DFT results

Sc<sub>2</sub>BaSe<sub>4</sub> in Cmcm / r²SCAN+rVV10 / crystal density: 5.03 g/cm3 / signed distance to the hull of all other phases (positive above): 39 meV atom⁻¹ / atomization energy per atom: 5.17 eV per atom
rubidium hexafluorogermanate (Rb<sub>2</sub>GeF<sub>6</sub>) in P-3m1 / r2SCAN / crystal density: 4.23 g/cm3 / atomization energy per atom: 4.19 eV per atom
Ca<sub>2</sub>SrH<sub>4</sub>Te in P4mm / r2SCAN / crystal density: 3.45 g/cm3 / signed distance to the hull of all other phases (positive above): 49 meV atom⁻¹ / atomization energy per atom: 3.16 eV per atom
InPb<sub>2</sub>IBr<sub>4</sub> in I4/mcm / r²SCAN+rVV10 / crystal density: 6.29 g/cm3 / signed distance to the hull of all other phases (positive above): 46 meV atom⁻¹ / atomization energy per atom: 2.91 eV per atom